Calculated properties

Q: What does r2SCAN+rVV10 shifted to the HSE06 gap give for orthorhombic ordered CdTe0.75S0.25 in #31?
A: The refractive index in the long-wavelength limit is 2.59, the optical dielectric constant is 6.69, the index of refraction at 589 nm is 2.86, the optical anisotropy Δn in the long-wavelength limit is 0.021, the birefringence Δn at 589 nm is 0.081 and the direct-transition absorption onset at α = 1 × 10⁴ cm⁻¹ is 1.72 eV.

Q: What does r2SCAN+rVV10 give for tetragonal Li2 Na1 Se4 Ta1 in #111?
A: The effective mass of electrons in the (001) plane is 1.4 m0 and the electron effective mass along c is 2.9 m0.

Q: What does r2SCAN+rVV10 give for rhombohedral Au1 La1 S1 Sb1 in #166?
A: The ρλ figure of merit along the worst transport axis is 312 ×10⁻¹⁶ Ω m².

Q: What does r2SCAN meta-GGA give for hexagonal Nb1 Si1 Tc1 in #189?
A: The optical dielectric constant (real part, 633 nm) is 21 and the ε″(633 nm) is 31.